Crystal; Space group; System; Method; Remark; Result
hexagonal Ru(101̄1) on top of hexagonal AlN(112̄0); -; -; r2SCAN+rVV10; this method failed a lab check: work of separation; work of separation 2.75 J/m²
Sc10Pb4N3; I4/mmm; -; DFT (r2SCAN); -; "shear modulus 57 GPa; Young's modulus 144 GPa"
ML WS₂ supported on Cr(110); -; -; r2SCAN+rVV10; -; "unrelaxed work of separation 1.68 J/m²; spacing 2.16 Å; work function of the contact 5.12 eV; change of vacuum level on adding the sheet -0.556 eV"
cubic NaCl(110)/tetragonal CuGaS₂(101) stack; -; -; r2SCAN+rVV10 with HSE06 band edges; -; "valence offset (film less substrate) -3.87 eV; conduction offset (film less substrate) 0.631 eV"
ML SnS₂ supported on TiSe₂; -; -; r2SCAN+rVV10 with HSE06 band edges; this method failed a lab check: a barrier's change between two contacts, against spectra; "electron barrier 0.519 eV; hole barrier 1.94 eV"
Ge in Al at 900 K; -; -; DFT (r2SCAN); -; "free energy of segregation to grain boundaries -0.377 eV; segregation energy at the deepest site -0.427 eV; volume added per dissolved atom 1.99 Å³"
Ca5As4P4; C2/m; -; hybrid DFT (HSE06); -; "complexity factor of the holes in HSE06 2.6; hole mass in HSE06, in the lightest direction 0.48 mₑ; hole mass in HSE06, in the heaviest direction 2.60 mₑ; least vertical distance from the holes' band to the next, near its edge, in HSE06 0.13 eV; assured complexity factor of the holes in HSE06 2.6; assured density-of-states mass of the holes in HSE06 1.31 mₑ"
hexagonal BaTiSi₃O₉(112̄0)/orthorhombic SiSe₂(100) stack; -; -; r2SCAN+rVV10 with HSE06 band edges; -; "valence offset (film less substrate) -2.46 eV; conduction offset (film less substrate) -0.0525 eV"
Sc₂TeO₆; P321; -; DFT (r2SCAN); -; electronic permittivity by r2SCAN 4.06
hexagonal C(0001) on top of rhombohedral NaErS₂(0001); -; -; r2SCAN+rVV10; this method failed a lab check: work of separation; work of separation 0.311 J/m²
Hf₂ZnN; Cmcm; (041) surface; DFT (r2SCAN); -; surface energy 2.06 J/m2
tetragonal NbRu(110) on top of hexagonal MoSe₂(0001); -; -; r2SCAN+rVV10; this method failed a lab check: work of separation; work of separation 1.42 J/m²
Si/Si₀.₅₃₁₂₅Ge₀.₄₆₈₇₅ heterojunction, pseudomorphic on Si₀.₇₅Ge₀.₂₅(001); -; -; HSE06 + spin-orbit coupling; -; "electron barrier from the first layer into the second 0.324 eV; hole barrier from the first layer into the second -0.365 eV; calculated first layer's gap 0.961 eV; calculated second layer's gap 0.920 eV"
cubic ZrB₁₂(110) on top of rhombohedral BiI₃(011̄2); -; -; r2SCAN+rVV10; this method failed a lab check: work of separation; work of separation 1.02 J/m²
F-43m TaRuSb(100) on I4/mmm Ba2ZrO4(001), fit 2; -; -; r2SCAN+rVV10; -; "work of separation 1.44 J/m²; shortest distance across 2.00 Å; interface dipole 1.96 eV"
Ca₂Ga₂Se₂S₃; Pbca; -; DFT (r2SCAN); -; "shear modulus 16 GPa; Young's modulus 42 GPa"
hexagonal WS₂(0001)/cubic CdSe(111)A stack; -; -; r2SCAN+rVV10 with HSE06 band edges; -; "valence offset (film less substrate) 0.660 eV; conduction offset (film less substrate) 0.773 eV"
P63/mmc Hf2S(0001) on P-3m1 CaI2(0001); -; -; r2SCAN+rVV10 with HSE06 band edges; this method failed a lab check: a barrier's change between two metals on one substrate; "electron barrier 0.636 eV; hole barrier 3.64 eV"
tetragonal Ga₂AsP(100) [zincblende (110)] covered by monoclinic Nb₂Se₃(101̄); -; -; r2SCAN+rVV10 with HSE06 band edges; this method failed a lab check: a barrier's change between two metals on one substrate; "electron barrier 1.17 eV; hole barrier 0.585 eV"
hexagonal Zr(0001) on top of rhombohedral BaSnF₆(011̄2); -; -; r2SCAN+rVV10; this method failed a lab check: work of separation; work of separation 3.02 J/m²
hexagonal CdS(112̄0) covered by monoclinic TaSb₂(001), fit 2; -; -; r2SCAN+rVV10 with HSE06 band edges; this method failed a lab check: a barrier's change between two metals on one substrate; "electron barrier 0.169 eV; hole barrier 2.02 eV"
R-3c Zr3O(0001) on I41/amd YSi2(001), fit 3; -; -; r2SCAN+rVV10; -; "work of separation 3.82 J/m²; shortest distance across 2.58 Å; contact potential -0.123 eV"
cubic GaAs(110)/cubic IrP₃(110) stack; -; -; r2SCAN+rVV10 with HSE06 band edges; -; "valence offset (film less substrate) -0.904 eV; conduction offset (film less substrate) -0.293 eV"
In₀.₂₅Ga₀.₇₅Sb/Al₀.₉₃₇₅Ga₀.₀₆₂₅Sb heterojunction, pseudomorphic on In₀.₁₂₅Al₀.₈₇₅Sb(001); -; -; HSE06 + spin-orbit coupling; -; "electron barrier from the first layer into the second 0.657 eV; hole barrier from the first layer into the second 0.431 eV; calculated first layer's gap 0.323 eV; calculated second layer's gap 1.41 eV"